Calculated properties

- Ta7Ni6 [R-3m]: GGA-PBEsol cell volume per atom 14 Å^3/atom
- PdAu [R-3m, rhombohedral], -3% (11-20) biaxial strain: r²SCAN lattice parameter along the a axis 2.824 Å, cell length c 13.39 Å, D_calc 15.79 g/cm3, average nearest-neighbor distance ⟨dNN⟩ 2.745 Å, shortest Au–X distance (X in the first shell) 2.745 Å, d_max from Au to its first coordination shell 2.981 Å